Task: estimate the PBE0-D3(BJ)/SMD//B3LYP-D4 result for the aqueous cleavage of the Si-N bond of SiF3-N(SiH3)2 (a cluster model of silicon nitride) by acetic acid (1 M etchant, 3 more waters treated explicitly, associative channel) (remark: this method missed its lab check).
Answer: Gibbs energy of the fourth intermediate relative to the separated reactants (adduct, 25 °C) 10.7 kJ/mol, Gibbs energy of the fifth transition state relative to the separated reactants (Si-N breaks and H transfer, 25 °C) 22.0 kJ/mol and Gibbs energy of the product complex relative to the separated reactants (25 °C) 3.1 kJ/mol